Calculated properties

When orthorhombic W2MoO9 (space group Cmmm, No. 65) is calculated with PET-OMAD-S (machine-learned potential), the bulk modulus K is 173 GPa.